Q: What does PBEsol on HSE06 geometries give for the point defect Ni_Ti in anatase titanium(IV) oxide (I4₁/amd) (charge -1, spin 1/2, about D2d symmetry, nucleus: Ti with 6 O at 1.85 to 1.99 Å, 3.75 Å from the atom with the most spin, mean of 4 alike) (remark: hardly checked against measurements for such a metal)?
A: The ⁴⁷Ti isotropic hyperfine coupling constant is -0.82 MHz and the ⁴⁷Ti anisotropic hyperfine coupling b (A∥ = a + 2b) is -0.51 MHz.